Calculated properties

Q: What does MS-B86bl give for a sheet of Ni3GeTe2 (two layers, parallel, Te over Te)?
A: The electron work function is 4.13 eV.